Calculated properties

rev-vdW-DF2 gives N-terminated ε-TaN(10-11) with subsurface interstitial P (1.2 P atoms/nm², lowest-energy site 2.15–4.3 Å below the surface) (remark: a host atom moved far off its site) a signed vertical distance of P above the clean slab's top atoms of -3.67 Å, a shortest P–N distance of 1.76 Å, a shortest P–Ta distance of 2.31 Å and a q_Bader(P) of 0.02 e.